DFT results

Q: What does DFT (LDA) give for rock-salt CaO with 1 Ba for Ca in 16 formula units (stress-free) (remark: not checked against measurements)?
A: The energy relative to 0.937 rock-salt CaO + 0.063 rock-salt BaO is 73.1 meV per formula unit.